Simulation summary

## atomic I adlayer on the Mo/Si-terminated (110) surface of tetragonal MoSi2, slab cell with a surface area of 1.25 nm²
RPBE//rev-vdW-DF2 results
remark: not checked against measurements; the surface itself rearranges
mean energy of formation per adsorbate from I2(g) at 8.0 per nm²: -0.61 eV